Calculated properties

Task: estimate the DFT-HSE06 result for Br on O's site in monoclinic HfO2 (space group P21/c) (charge +2, spin 1/2, on the O site with 3 Hf at a mean 2.08 Å, about C1 symmetry, nucleus: O with 3 Hf at 2.08 to 2.14 Å, 5.29 Å from the atom with the most spin) (remark: this charge is never the stable one).
Answer: PAW-sphere p spin population of the atom 0.019 electrons

Task: estimate the DFT-HSE06 result for the Y_{Al}–Zn_{Al} center in corundum (Al2O3) (charge 0, spin 1/2, about C1 symmetry, nucleus: O with 2 Al at 1.83 to 1.90 Å, 1 Zn at 2.05 Å and 1 Y at 2.10 Å, 2.3 Å from the atom with the most spin).
Answer: PAW-sphere p spin population of the atom 0.155 electrons

Q: What does DFT-HSE06 give for Zr-site vanadium in m-ZrO2 (charge -2, spin 3/2, about C1 symmetry, nucleus: O with 3 Zr at 2.11 to 2.21 Å and 1 V at 2.21 Å, 2.21 Å from the atom with the most spin)?
A: The PAW-sphere p spin population of the atom is 0.001 electrons.

Task: estimate the DFT-HSE06 result for the B_{Al}–Vac_{Al} center in 2H-AlN (charge -1, spin 1, about C1 symmetry, nucleus: N with 1 B at 1.59 Å and 2 Al at 1.94 to 1.95 Å, with the most spin).
Answer: PAW-sphere p spin population of the atom 0.523 electrons